Computed values

## SrCo2Al9 in P6/mmm, Ni substituting for Co, 1 in 4
r2SCAN+rVV10 results
density of states within about 0.4 eV of the Fermi level: 0.197 states/eV per atom

## cubic Ag1 In1 Sc1 Y1 in F4̄3m
vdW-DF3-opt1 results
density of states within about 0.4 eV of the Fermi level: 0.881 states/eV per atom

## Pd2SbTe3 in P-3, Bi substituting for Sb, 1 in 6
BLYP results
density of states within about 0.4 eV of the Fermi level: 0.483 states/eV per atom

## trigonal C1 N1 Ti2 in P3m1, Sn on the Ti site (site 1 of 6), 1 in 24
HSE06 results
density of states within about 0.4 eV of the Fermi level: 0.243 states/eV per atom

## orthorhombic Al10 Nb3 Ti3 in Cmmm, neutral Al-site vacancy (next to 6 Al, 2 Nb and 4 Ti), 32-atom cell
PBEsol results
density of states within about 0.4 eV of the Fermi level: 0.589 states/eV per atom

## D022 TaPd₃
HSE06 results
density of states within about 0.4 eV of the Fermi level: 0.266 states/eV per atom

## trigonal Cu4 Ga1 Pd7 in P3̄m1
r2SCAN+rVV10 results
density of states within about 0.4 eV of the Fermi level: 0.547 states/eV per atom

## tetragonal Ir1 La1 P1 Si1 in P4/nmm
optB88-vdW results
density of states within about 0.4 eV of the Fermi level: 0.349 states/eV per atom

## A15 V₃Pd, Fe on the Pd site, 1 in 8
r2SCAN results
density of states within about 0.4 eV of the Fermi level: 1.189 states/eV per atom

## Pt5SSe5Te4 in P3m1, Sb substituting for Se (site 4 of 5), 1 in 15
optB88-vdW results
density of states within about 0.4 eV of the Fermi level: 0.346 states/eV per atom

## ThSi2-type yttrium disilicide, As on the Si site, 1 in 20
LDA results
density of states within about 0.4 eV of the Fermi level: 0.432 states/eV per atom

## Y3ScPt4Ag4 in Cm
PBEsol results
density of states within about 0.4 eV of the Fermi level: 0.488 states/eV per atom
energy of mixing from YPtAg and ScPtAg in the Cmcm structure: 10.30 meV/atom

## orthorhombic Ge2 Ni4 Sc3 Si2 in Immm, neutral Ge-on-Si antisite, 33-atom cell
r2SCAN+rVV10 results
density of states within about 0.4 eV of the Fermi level: 0.474 states/eV per atom

## IrAl3 in Pnma
r2SCAN results
remark: doubtful: it relaxed to a cell whose proportions differ from the given one's by over 8%
density of states within about 0.4 eV of the Fermi level: 0.186 states/eV per atom

## tetragonal Al2 Sc9 Zr1 in P4/mmm, Ga on the Al site, 1 in 4
v2-sregTM results
density of states within about 0.4 eV of the Fermi level: 1.322 states/eV per atom

## tetragonal Fe2 Ge1 P1 Y1 in I4mm, neutral Y-site vacancy, 25-atom cell
r2SCAN results
remark: doubtful: the average over energy may be far from the value at the Fermi level itself, and can even change the other way
density of states within about 0.4 eV of the Fermi level: 0.702 states/eV per atom

## orthorhombic Hf5 Ti3 Zn2 in Amm2
BEEF-vdW results
density of states within about 0.4 eV of the Fermi level: 1.170 states/eV per atom

## BeCu2GeSe4 in I-42m, Sb substituting for Se, 1 in 16
LDA results
density of states within about 0.4 eV of the Fermi level: 0.227 states/eV per atom

## tetragonal Rh1 Ta1 in P4/nmm, Hf on the Ta site, 1 in 16
r2SCAN+SOC results
density of states within about 0.4 eV of the Fermi level: 0.841 states/eV per atom

## trigonal Al3 Ni2 Ru1 in P3̄m1, neutral Al-site vacancy (next to 5 Ni and 3 Ru), 36-atom cell
HSE06 results
density of states within about 0.4 eV of the Fermi level: 0.375 states/eV per atom

## cubic Ga1 O1 Sr3 in Pm3̄m
PBEsol results
density of states within about 0.4 eV of the Fermi level: 0.680 states/eV per atom

## monoclinic Fe7 Ni2 Pt3 in P2/m, Co on the Fe site (site 4 of 5), 1 in 14
HSE06 results
density of states within about 0.4 eV of the Fermi level: 0.265 states/eV per atom
spin polarisation near the Fermi level: -38.26 %
largest spin moment on one atom: 3.479 μB

## orthorhombic C1 Ge1 Si2 in Pmm2, Sn on the Si site (site 6 of 6), 1 in 24
r2SCAN results
density of states within about 0.4 eV of the Fermi level: 0.098 states/eV per atom

## trigonal Nb1 S3 Se3 W2 in P3m1, neutral Se-site vacancy (site 1 of 3), 36-atom cell
r2SCAN+rVV10 results
density of states within about 0.4 eV of the Fermi level: 0.144 states/eV per atom

## tetragonal Ga4 Mg1 V2 in I4/mmm, neutral Ga-site vacancy, 28-atom cell
PBEsol results
density of states within about 0.4 eV of the Fermi level: 0.641 states/eV per atom

## HfTi2N3 in P-1, neutral H interstitial, 24-atom cell
r2SCAN results
density of states within about 0.4 eV of the Fermi level: 0.384 states/eV per atom

## hexagonal Ni7 W1 in P6̄m2, Co on the Ni site (site 3 of 3), 1 in 21
HISS results
density of states within about 0.4 eV of the Fermi level: 0.466 states/eV per atom

## tetragonal Au1 N1 Pt1 Sr2 in P4/mmm, neutral Au-site vacancy, 30-atom cell
vdW-DF3-opt1 results
density of states within about 0.4 eV of the Fermi level: 0.461 states/eV per atom

## orthorhombic Ca2 Ga1 Pt4 Si3 in C222
HSE06 results
density of states within about 0.4 eV of the Fermi level: 0.397 states/eV per atom

## monoclinic Mo1 Ta3 W3 in Cm, neutral Ta-site vacancy (site 1 of 3), 28-atom cell
HSE06 results
density of states within about 0.4 eV of the Fermi level: 0.554 states/eV per atom

## orthorhombic Fe1 Pd4 Ti1 in Cmmm, neutral Ti-site vacancy, 36-atom cell
PBEsol results
density of states within about 0.4 eV of the Fermi level: 0.779 states/eV per atom
spin polarisation near the Fermi level: -43.62 %
net spin moment of the cell: 17.16 μB
largest spin moment on one atom: 2.927 μB

## rhombohedral F6 Ti1 Zr1 in R3̄m, Hf on the Zr site, 1 in 4
r2SCAN results
remark: doubtful: the cell isn't fully relaxed
density of states within about 0.4 eV of the Fermi level: 0.394 states/eV per atom
net spin moment of the cell: 0.000 μB
largest spin moment on one atom: 1.401 μB